Computed values

[PBEsol+D3(BJ)] K3H2F (P-3m1, No. 164): effective mass of electrons = 0.55 m₀
[HSE06 hybrid DFT] Au2ZnSiS4 (Pmn21): a = 7.447 angstrom, cell length b = 7.297 angstrom, c lattice constant = 6.445 angstrom, D_calc = 5.838 g/cm^3, average nearest-neighbor distance = 2.218 angstrom, minimum first-shell distance around S = 2.126 angstrom
[HSE06 hybrid DFT] MgHgGe2As3P (P1, No. 1): effective mass of electrons = 0.07 m₀
[DFT-LDA] HfPt (Pmma, No. 51): D(E) averaged from about 0.2 eV below to about 0.2 eV above EF = 0.773 states/eV per atom, ⟨vF⟩ = 4.337 10⁵ m/s